Q: What does LAK give for InNaS2 (space group R-3m)?
A: The E_form is -1.18 eV per atom.